First-principles data

| Compound | Symmetry | System | Functional | Lowest zone-centre optic mode frequency (negative when imaginary) [cm^-1] |
|---|---|---|---|---|
| VTiCN | P4mm | - | MACE-MPA-0 (machine-learned potential) | 125.6 |
| Zr2SSe2Te | Cm | -1.5% uniaxial strain along [010] | rVV10 | 61.43 |